* V_O–2H complex near the a-SiO2/monolayer MoS2 interface, 1.8 Å into the amorphous SiO2 from interface 1: HISS (remark: one site in one model; not checked against measurements) binding energy (positive if bound) relative to 2 free H atoms (charge 0 before and after) 6.29 eV, binding energy (positive if bound) relative to 2 free H atoms (Fermi level at mid-gap of monolayer MoS2) 6.29 eV, binding energy (positive if bound) relative to 2 free H atoms (Fermi level at the CBM of monolayer MoS2) 6.29 eV
* one Mn adatom at the triangular-microfaceted B step of the Os(0001) surface: RPBE (remark: the same calculation in r2SCAN+rVV10 missed its lab check on metal adatoms) adsorption energy at the step's foot, from the free atom (negative if bound) -3.607 eV